Simulation summary

Crystal	Space group	System	Method	Remark	Result
CuO$_{2}$Br	#166	(11-20) facet, film thickness 6.3 Å	hybrid DFT (HSE06)	doubtful: it includes the strain energy of another functional's geometry	surface energy 0.31 J/m²
Ti2FeIr	P4/mmm	-	PET-OMat-S (machine-learned potential)	-	shear modulus (Hill average) 58.49 GPa; Young's modulus (Hill average) 158.7 GPa; elastic constant C11 246.5 GPa; elastic constant C12 139.1 GPa; elastic constant C13 164.0 GPa; elastic constant C33 236.3 GPa